Calculated properties

## β-pyrochlore CsW$_{2}$O$_{6}$
DFT-LDA results
near-Fermi-level density of states (DOS, window half-width ≈ 0.4 eV): 0.503 states/eV per atom

## pyrite-type palladium diantimonide
DFT (PBE) results
near-Fermi-level density of states (DOS, window half-width ≈ 0.4 eV): 0.341 states/eV per atom